| Formula | Symmetry | Functional | Result |
|---|---|---|---|
| CoN2Se2 | #12 | r2SCAN+rVV10 | number of 3d electrons per cobalt atom in filled states 7.7; cobalt 3d band centre (filled states only, Fermi level at zero) -1.66 eV; number of 2p electrons per nitrogen atom in filled states 3.0; nitrogen 2p band centre (filled states only, Fermi level at zero) -6.68 eV; number of 4p electrons per selenium atom in filled states 4.2; selenium 4p band centre (filled states only, Fermi level at zero) -3.07 eV |
| K3OsBr2F6 | #12 | DFT-r2SCAN | number of 2p electrons per fluorine atom in filled states 5.5; occupied F 2p band centre relative to the VBM -4.82 eV |
| MgGaAlO4 | #91 | DFT-r2SCAN | number of 4s electrons per gallium atom in filled states 0.5; occupied Ga 4s band centre relative to the VBM -5.43 eV; number of 4p electrons per gallium atom in filled states 0.8; occupied Ga 4p band centre relative to the VBM -3.29 eV; number of 3p electrons per aluminum atom in filled states 0.7; occupied Al 3p band centre relative to the VBM -3.38 eV |
| Na3Bi3USe8 | R-3m | r2SCAN+rVV10 | number of 6s electrons per bismuth atom in filled states 2.0; occupied Bi 6s band centre relative to the VBM -10.57 eV; number of 6p electrons per bismuth atom in filled states 2.2; number of 6d electrons per uranium atom in filled states 2.4; number of 5f electrons per uranium atom in filled states 2.9; occupied U 5f band centre relative to the VBM -0.60 eV |
| Sc6Rh5Ge | #71 | DFT-r2SCAN | number of 4p electrons per germanium atom in filled states 3.2; germanium 4p band centre (filled states only, Fermi level at zero) -3.16 eV |
| C21H14O2S | #4 | r2SCAN+rVV10 | number of 2p electrons per carbon atom in filled states 2.7; occupied C 2p band centre relative to the VBM -5.10 eV; number of 1s electrons per hydrogen atom in filled states 0.7; occupied H 1s band centre relative to the VBM -5.85 eV; number of 2p electrons per oxygen atom in filled states 4.5; occupied O 2p band centre relative to the VBM -3.99 eV |
| CaLaPt2 | #225 | DFT-r2SCAN | number of 5d electrons per lanthanum atom in filled states 2.3; lanthanum 5d band centre (filled states only, Fermi level at zero) -3.11 eV; number of 4f electrons per lanthanum atom in filled states 0.2; lanthanum 4f band centre (filled states only, Fermi level at zero) -2.69 eV; number of 5d electrons per platinum atom in filled states 9.2; platinum 5d band centre (filled states only, Fermi level at zero) -3.11 eV |
| Cs3YTa2O8 | P-3m1 | DFT-r2SCAN | number of 2p electrons per oxygen atom in filled states 5.0; occupied O 2p band centre relative to the VBM -1.41 eV |
| TaNi5Zn2 | I4/mmm | DFT-r2SCAN | number of 5d electrons per tantalum atom in filled states 4.1; tantalum 5d band centre (filled states only, Fermi level at zero) -3.42 eV; number of 3d electrons per nickel atom in filled states 8.9; nickel 3d band centre (filled states only, Fermi level at zero) -2.02 eV; number of 3d electrons per zinc atom in filled states 10; zinc 3d band centre (filled states only, Fermi level at zero) -7.44 eV |
| SrCa2Ag3 | #123 | DFT-r2SCAN | number of 4d electrons per silver atom in filled states 9.9; silver 4d band centre (filled states only, Fermi level at zero) -5.02 eV |
| Ba2Cu5Zn5 | Pmmm | DFT-r2SCAN | number of 5p electrons per barium atom in filled states 6.0; barium 5p band centre (filled states only, Fermi level at zero) -13.46 eV; number of 3d electrons per copper atom in filled states 9.8; copper 3d band centre (filled states only, Fermi level at zero) -3.03 eV; number of 3d electrons per zinc atom in filled states 10; zinc 3d band centre (filled states only, Fermi level at zero) -7.46 eV |
| rhombohedral DyOF | - | DFT-r2SCAN | number of 5d electrons per dysprosium atom in filled states 1.1; occupied Dy 5d band centre relative to the VBM -2.55 eV; number of 2p electrons per oxygen atom in filled states 4.9; occupied O 2p band centre relative to the VBM -1.16 eV; number of 2p electrons per fluorine atom in filled states 5.6; occupied F 2p band centre relative to the VBM -3.99 eV |